We ran r²SCAN on Sc2Mg in P-3m1 and found that its real permittivity ε′ at 633 nm is -2.8 and its imaginary permittivity ε″ at 633 nm is 17. We ran r²SCAN on orthorhombic La5PdAu2 in No. 55 and found that its real permittivity ε′ at 633 nm is -10 and its imaginary permittivity ε″ at 633 nm is 16. We ran r²SCAN on alpha-Ti2Be17 and found that its real permittivity ε′ at 633 nm is -0.07 and its imaginary permittivity ε″ at 633 nm is 18. When orthorhombic Ba2NiPdIn4 in No. 38 is calculated with r²SCAN, the real permittivity ε′ at 633 nm is -1.8 and the imaginary permittivity ε″ at 633 nm is 12.